We ran r2SCAN on interstitial Sn in amorphous Ta$_{50}$Si$_{20}$N$_{30}$ (relaxation started from the biggest holes in the network, averaged over sites) (remark: a learned potential made the glass) and found that its Sn Bader charge in the transition state for the lowest-barrier migration hop is -0.22 e, its Bader volume of Sn at the saddle point of the lowest-barrier hop is 21.9 Å^3, its magnetic moment of Sn at the saddle point of the jump with the lowest migration barrier is 0.0 μB and its minimum Sn–neighbour separation at the saddle point of the most facile hop is 2.52 Å. When an O atom (bonded to 1 In, 1 Ga and 2 Zn at 1.83 to 2.42 Å) in low-density a-InGaZnO$_{4}$ (ρ = 4.75 g/cm³) (sample 7, generated by quenching, no defect introduced) is calculated with r2SCAN (remark: such values missed their lab check; a learned potential made the glass), the oxygen-17 quadrupolar coupling C_Q is -3.24 MHz and the EFG asymmetry parameter η is 0.38.